DFT results

With PBEsol, we obtain for ordered CuTa0.5Nb0.5O3 [#146] (P = 6 GPa) a mean atomic volume of 10.6 Å³/atom.
With r2SCAN, we obtain for IrZr2 [#140] (ε_biax = -0.5% in the (001) plane) a strain perpendicular to the (001) plane of 0.372 %.
Calculations on N8SiZr5 [#166] with MACE-MPA-0+D3(BJ) (machine-learned potential) (remark: without LO-TO splitting) yield a highest optical phonon frequency at Γ of 671 cm⁻¹.
Calculations on Ru4GeSi3 [R3] with PBEsol yield a mass density of 8.797 g/cm^3, an average nearest-neighbor distance of 2.402 Å, a lattice parameter a of 6.666 Å, a lattice parameter c of 8.258 Å and a mean bond length between the Ru site and its 13 nearest neighbours of 2.707 Å.
With vdW-DF-cx, we obtain for Pt4SSe4Te3 [Cm] (+3.6% biaxial strain in the (001) plane, other dimensions held) (remark: doubtful) a density of electronic states g(E) within roughly 0.4 eV on either side of the Fermi level of 0.291 states/eV per atom.
Calculations on CGe3 [#115] with PET-OMAD-S (machine-learned potential) yield a mean atomic volume of 16.8 Å³/atom.
Calculations on CoCuNiPt [#47] with MS2 (remark: doubtful: it includes the strain energy of another functional's geometry) yield a formation energy of -0.12 eV atom⁻¹.
With PBE, we obtain for ordered Ga0.5Al0.5N [#187] a formation energy of -0.85 eV atom⁻¹.
With PBE+U, we obtain for Sr2NbZrO6 [P4/mmm] an elastic stiffness c33 of 320.1 GPa and an elastic stiffness c44 of 63.57 GPa.
Calculations on InAlSe3 [C2/m] with PBEsol yield a mean atomic volume of 24.0 Å³/atom.
Calculations on CoPd [Pm-3m] with LDA yield a total magnetic moment per atom of 1.06 Bohr magnetons per atom. When CoPd (Fm-3m) is measured, the saturation moment per atom is 1.16 μB (extrapolated to 0 K and infinite field, magnetic induction).
Calculations on BaCdFP [#129] with PBE yield a mean atomic volume of 23.0 Å³/atom.
Calculations on BaO2STi [#6] (-2.4% [010] uniaxial strain, lateral dimensions fixed) with SevenNet-0 (machine-learned potential) yield an E_strain of 5.126 meV atom⁻¹ and a longitudinal stress in uniaxial tension (+) or compression (−) of -3.774 GPa.
With PBE, we obtain for LaNaSe6Ti2 [#38] (remark: doubtful) a density of electronic states g(E) within roughly 0.2 eV on either side of the Fermi level of 0.137 states/eV per atom.
Calculations on CdGa2O6Sn [#187] with r2SCAN yield a mean atomic volume of 12.8 Å³/atom.
With PBE+D4, we obtain for Al2PAs [R3m] an electron band mass of 0.31 m_e.
With PBEsol, we obtain for ordered Cd0.5Hg0.5S [#156] (under uniaxial strain of -2% in the [0001] direction) a lowest optical phonon frequency at Γ (imaginary shown as negative) of 31.00 cm⁻¹.
With r2SCAN, we obtain for CrGa2O4 [#227] (remark: not the ground state; doubtful) a density of electronic states g(E) within roughly 0.4 eV on either side of the Fermi level of 0.484 states/eV per atom.
Calculations on NaSbO3 (sodium antimonate) [#221] with vdW-DF2 (remark: doubtful: it includes the strain energy of another functional's geometry) yield an energy difference ΔE with respect to the Pnma phase of 150.4 meV atom⁻¹.
With MACE-MPA-0 (machine-learned potential), we obtain for Ga2InO6Y [#146] a formation energy of -2.27 eV atom⁻¹.
With PBEsol, we obtain for In4P2AsSb [R3m] a calculated bandgap of 0.00 eV.
Calculations on CaO6PtSr3 [#167] with PBE yield an incompressibility of 101 GPa.
With PBE, we obtain for Cd2IP [#166] a density of electronic states g(E) within roughly 0.2 eV on either side of the Fermi level of 0.209 states/eV per atom and an average vF of 5.097 10⁵ m/s.
With LDA, we obtain for zinc-blende copper(I) iodide an electron band mass of 0.14 m_e. As measured, CuI (F-43m) has an electron mass of 0.33 m_e (from emission band temperature shift, exciton-electron collision emission).